Computed values

When Mg<sub>2</sub>NiO<sub>3</sub> [P-3m1, no. 164] is calculated with HSE06, the calculated electronic band gap is 5.07 eV.
We ran r2SCAN on Rb<sub>2</sub>Nb<sub>3</sub>F<sub>9</sub> [C2/m, no. 12] and found that its calculated electronic band gap is 1.67 eV.
When Pd<sub>6</sub>Sn<sub>2</sub>Te [P-62m, no. 189] is calculated with r2SCAN, the calculated electronic band gap is 0.00 eV.
We ran HSE06 on C<sub>8</sub>H<sub>24</sub>N<sub>6</sub>NiO<sub>4</sub> [P-1, no. 2] and found that its calculated electronic band gap is 3.63 eV.